compound & case & theory & remark & lowest O K-edge XAS centroid among 33 sites (528–548 eV window, 1 eV broadening, aligned to the experimental peak of ZnO) [eV] & normalized first moment of the O K-edge XAS over 528–548 eV (1 eV broadening, energy axis aligned to the experimental ZnO peak, highest of 33 sites) [eV] & O K-edge NEXAFS centroid variability between sites (1 SD, n = 33) [eV] & O K-edge XAS centroid (528–548 eV, 1 eV broadening, calibrated to the measured ZnO peak), averaged over the 4 sites bonded to 2 In and 1 Ga [eV] & normalized first moment of the O K-edge absorption spectrum over 528–548 eV (1 eV broadening, calibrated to the measured ZnO peak, 6-site average for O bound to 2 In, 1 Ga and 1 Zn) [eV] \\
\hline
amorphous phase of In-Ga-Zn-O with 2:1:1 cation stoichiometry & O atom (of those within 4 Å) whose 1s level changes most at an O vacancy (charge 0) & r²SCAN with half a core hole & such values missed their lab check; a learned potential made the glass; some sites may ionize in a larger cell; some sites include a lasting rearrangement of the glass & 537.92 & 539.29 & 0.31 & 538.83 & 538.54 \\